Computed values

crystal & system & functional & remark & log10 of the reverse rate coefficient in s⁻¹ per surface site at 300 °C, for unit coverages of the reacting species \\
\hline
the reaction Rh(EtCp)(cod)* → Rh(cyclo[C(CHCH3)CHCHCHCH])(cod)* + H* on Rh(211) & cod: 1,5-cyclooctadiene & harmonic transition-state theory on optB88-vdW//rev-vdW-DF2 & the same calculation in rev-vdW-DF2 missed its lab check on barriers; a bond is so stretched that an adsorbate may be little more than its pieces; an adsorbate's ring lies on the surface, and has nearly left its metal & -2.3 \\